First-principles data

| Crystal | Symmetry | Method | Volume [Å^3/atom] |
|---|---|---|---|
| tetragonal Ca1 Pt2 Y1 | P4/mmm | PET-OMat-S (machine-learned potential) | 21.6 |
| rhombohedral Ag4 Al1 Cu3 | R3m | GGA-PBEsol | 14.6 |